DFT results

HfWSi2C4 (space group #156); BLYP; formation energy per atom: -0.05 eV atom⁻¹
Ta5MoN6 (space group #189); PBEsol; formation energy per atom: -1.20 eV atom⁻¹
KLi2F3 (space group #71); HSE06; formation energy per atom: -2.96 eV atom⁻¹
KBeP (space group #187); r²SCAN; formation energy per atom: -0.56 eV atom⁻¹
MgSc3Ag2 (space group P4/mmm); r2SCAN+SOC; formation energy per atom: -0.21 eV atom⁻¹
FePt2Zn (space group P4/mmm); SOGGA; formation energy per atom: -0.38 eV atom⁻¹
La2PSe (space group #123); PBEsol; formation energy per atom: -1.85 eV atom⁻¹
GaGeSb (space group #164); HSE06; formation energy per atom: -0.08 eV atom⁻¹